SevenNet-0 (machine-learned potential) run on tetragonal Au2CsPO4 (I-42m, tetragonal) (remark: without LO-TO splitting) finished: highest optical phonon frequency at Γ = 825 cm^-1
r²SCAN run on trigonal FeTi2F9 (P-3m1, trigonal) (remark: doubtful; without LO-TO splitting) finished: highest optical phonon frequency at Γ = 529 cm^-1
GGA-PBEsol run on Ta2Co7 (C2/m) (remark: doubtful: it relaxed to a cell whose proportions differ from the given one's by over 8%; without LO-TO splitting) finished: highest optical phonon frequency at Γ = 419 cm^-1
PET-OMat-S (machine-learned potential) run on rhombohedral Sc3Y3B2N8 (R3m, rhombohedral) (remark: without LO-TO splitting) finished: highest optical phonon frequency at Γ = 661 cm^-1
PET-OMat-S (machine-learned potential) run on TaMoCN (P3m1) (remark: without LO-TO splitting) finished: highest optical phonon frequency at Γ = 701 cm^-1
GGA-PBEsol run on As5P, ultrathin sheet (remark: without LO-TO splitting) finished: highest optical phonon frequency at Γ = 364 cm^-1
PET-OMAD-S (machine-learned potential) run on Cd5S2Te3 (R-3m) (remark: without LO-TO splitting) finished: highest optical phonon frequency at Γ = 194 cm^-1
PET-OMat-S+D3(BJ) (machine-learned potential) run on Rb2SeCl4Br2 (I4/mmm) (remark: without LO-TO splitting) finished: highest optical phonon frequency at Γ = 263 cm^-1
PET-OMAD-S (machine-learned potential) run on hexagonal PbIn2C (P63/mmc, hexagonal) (remark: without LO-TO splitting) finished: highest optical phonon frequency at Γ = 330 cm^-1
MACE-MPA-0 (machine-learned potential) run on VNi7 (P-6m2) (remark: without LO-TO splitting) finished: highest optical phonon frequency at Γ = 285 cm^-1
SevenNet-0 (machine-learned potential) run on monoclinic BiSn2TeSe3 (C2, monoclinic) (remark: without LO-TO splitting) finished: highest optical phonon frequency at Γ = 143 cm^-1
HISS run on tetragonal Ga2AgSc2 (P4/mbm, tetragonal) (remark: without LO-TO splitting) finished: highest optical phonon frequency at Γ = 280 cm^-1